DFT results

[PBEsol on HSE06 geometries] Al2O3 on the cation-terminated (001) face of In0.5Ga0.5As, Ga dangling bond (backed by two As and one O) (charge +1; 0.9 Å into the In0.5Ga0.5As from the interface; nearest its centre are Ga at 0.0 Å, O at 1.8 Å and As at 2.4 Å) in a stack (remark: atoms' shifts narrowly missed their lab check; one small model of the interface; the alloy is an ordered stand-in): initial-state contribution to the defect-induced Ga 2p binding-energy shift of an atom 0.0 Å from the defect's center = 1.12 eV, initial-state contribution to the defect-induced O 1s binding-energy shift of an atom 1.8 Å from the defect's center = 0.78 eV, initial-state contribution to the defect-induced As 3d binding-energy shift of an atom 2.4 Å from the defect's center = 0.48 eV, initial-state contribution to the defect-induced As 3d binding-energy shift of an atom 2.5 Å from the defect's center = 0.51 eV, initial-state contribution to the defect-induced O 1s binding-energy shift of an atom 3.0 Å from the defect's center = 0.39 eV, initial-state contribution to the defect-induced Al 2p binding-energy shift of an atom 3.0 Å from the defect's center = 0.45 eV